second activated complex formed as water breaks the Al–Sb bond of Al(OH)<sub>2</sub>(H<sub>2</sub>O)-SbH<sub>2</sub> (a cluster mimicking AlSb) in an aqueous medium, 3 further explicit waters, in pure water, hydrolysis; at this point: H transfer
functional: ωB97M-V/SMD//B3LYP-D4
intrinsic atomic orbital charge on the leaving Sb: -0.18 e